Simulation summary

Formula & Space group & Case & Theory & Theoretical band-gap energy [eV] \\
\hline
stannous fluoride & P4$_{2}$/mnm, tetragonal & - & GGA-PBE & 2.69 \\
strontium titanium manganese oxide (Sr$_{2}$TiMnO$_{6}$) & Fm$\bar{3}$m, cubic & (001)-plane biaxial strain: +2.4%, cell clamped out of plane & LDA & 0.49 \\
SnGeC6 & P-42m & - & GW (G0W0@PBE) & 1.44 \\
Pb3HgMgTe5 & R3m & at 2 GPa & GGA-PBE & 0.00 \\